First-principles data

crystal; symmetry; case; theory; remark; result
MoTaS4; P-6m2, hexagonal; (0001) in-plane biaxial strain of -1.2%; LDA; -; density of states within about 0.2 eV of the Fermi level 0.391 states/eV per atom
Fe5Pt3Ni2; P4/mmm; at 10 GPa; TPSS; -; "density of states within about 0.2 eV of the Fermi level 0.610 states/eV per atom; spin polarisation near the Fermi level -47.62 %; largest spin moment on one atom 2.889 μB"
WC-type molybdenum phosphide; -; -; revPBE+SOC; -; "density of states within about 0.2 eV of the Fermi level 0.402 states/eV per atom; mean Fermi velocity 6.012 10⁵ m/s"
B2 AuLu; -; +3% biaxial strain parallel to (001), zero out-of-plane strain; WC; -; "density of states within about 0.2 eV of the Fermi level 0.499 states/eV per atom; mean Fermi velocity 7.028 10⁵ m/s; mean in-plane stress, positive in tension 5.887 GPa"
ThCr2Si2-type Pd2SrSb2; -; (001) in-plane biaxial strain of +1.5%; GGA-PBEsol; -; "density of states within about 0.2 eV of the Fermi level 0.371 states/eV per atom; energy relative to the unstrained cell 3.419 meV/atom; mean in-plane stress, positive in tension 1.531 GPa"
SbNbSe4; Cmmm, orthorhombic; -; GGA-PBE; -; density of states within about 0.2 eV of the Fermi level 0.376 states/eV per atom
SnTaVS6; -; sheet; r²SCAN; -; "density of states within about 0.2 eV of the Fermi level 0.417 states/eV per atom; spin polarisation near the Fermi level 48.66 %; largest spin moment on one atom 1.490 μB"
MoFeBa2Se6; I4/m, tetragonal; -; AM05; doubtful: the average over energy may be far from the value at the Fermi level itself, and can even change the other way; density of states within about 0.2 eV of the Fermi level 0.533 states/eV per atom